Calculated properties

antipolar orthorhombic (Pbca) HfO2 with N on 1.56% of the anion sites and H on 1.56% of the anion sites (stress-free, Hf32O62NH cell) was studied in r²SCAN+rVV10, where its effective coordination number (ECN) of H equals 2.8 and its d_mean(H), bond length equals 2.157 angstrom.

Within r²SCAN+rVV10, P42/nmc-phase HfO2 whose cation sites are 6.25% Y and whose anion sites are 3.12% H (stress-free, one quasi-random Hf30Y2O62H2 cell) is found to have an effective coordination number (ECN) of H of 2.7 and a d_mean(H), bond length of 2.104 angstrom.